Computed values

| Formula | Symmetry | Theory | Resistivity at 300 K [μΩ cm] |
|---|---|---|---|
| hexagonal La₂PtSi₃ | P6/mmm | DFT (r2SCAN) | 75 |